First-principles data

amorphous SiO2 with a surface OH density of 4.1 nm⁻², C atom (in C7H11HfN; bonded to H, 2 C and Hf; one of 5 alike) of the adsorbed product of the step O-H* + O-Hf(C5H5)(NMe2)2* → (O)2Hf(C5H5)(NMe2)* + HNMe2 (earlier: HfCp(NMe2)3 binds at O-H and loses NMe2 as HNMe2), coverage 0.69 per nm²
functional: PBEsol ΔSCF on r2SCAN+rVV10 geometries
remark: its lab check passed, but had no case like this; one small patch, and a learned potential made the glass; the surface is metastable, as it has a lower form; the product may have lower forms
C 1s XPS binding energy referred to the vacuum level of the surface before adsorption and calibrated to a single measured peak: 290.73 eV